Simulation summary

## CoAuCu (P3m1), under 10 GPa
PW91 results
net moment: 0.00 μB/atom

## Cu6MnO8 (R-3m)
PW91 results
net moment: 0.19 μB/atom